DFT results

1. SrNi2Si2N in I4/mmm: DFT-PBEsol DOS near EF (about ±0.2 eV) 0.327 states/eV per atom, G_Hill 59.00 GPa, isotropic Young's modulus in the Voigt–Reuss–Hill (VRH) scheme 154.7 GPa, single-crystal elastic constant C11 170.7 GPa, single-crystal elastic constant C12 95.36 GPa, single-crystal elastic constant C13 110.9 GPa